Computed values

bixbyite-type In2O3(111) with 6.8 HCl per nm² adsorbed on the clean surface, lateral cell area of 1.78 nm² by r²SCAN+rVV10 (remark: a rebuilt layer, which a real surface needn't reach) -> average Bader charge on added Cl atoms coordinated to 1 In -0.60 e, mean Cl-In bond length for added Cl bonded to 1 In 2.365 Å